Simulation summary

[GGA-PBE] MgCdS2 (11-20) surface (P3m1), 12.2-Å-thick slab: ionization potential = 6.31 eV
[r²SCAN] Mo3WS4Te4, sheet (remark: doubtful): ionization potential = 5.96 eV
[r2SCAN+D3(BJ)] In2SbAs (P-4m2), (100) surface, 20.4 Å film: ionization potential = 4.79 eV
[rev-vdW-DF2] Ge2PBr (Pmn2_1), two-dimensional crystal, 2L: ionization potential = 5.67 eV
[HSE06@PBE] Mo2SSe3 (P21/m), sheet, 1 layer (remark: doubtful): ionization potential = 5.38 eV
[HSE06@PBE] LaYO3 (11-20) surface (P-3m1), 7.5-Å-thick slab: ionization potential = 5.19 eV
[LDA] BiSb3Se6, neutral Se vacancy (site 1 of 6) in a sheet, 20-atom cell: ionization potential = 5.04 eV
[RPBE+D3] stishovite (SiO2) (P42/mnm), (100) surface, 4.2 Å film: ionization potential = 8.75 eV [measured: SiO2 (amorphous): ionisation energy 9.4 eV]
[GGA-PBE] In2GaAs3 (11-20) surface (P3m1), 6.4-Å-thick slab: ionization potential = 4.96 eV
[r²SCAN] HfPtS4, two-dimensional crystal: ionization potential = 6.41 eV
[GGA-PBE] Ga2PSb (P3m1), (11-20) surface, 6.2 Å film: ionization potential = 5.01 eV
[optB88-vdW] In4GaSb5 (I-4m2), (100) surface, 9.3 Å film: ionization potential = 4.70 eV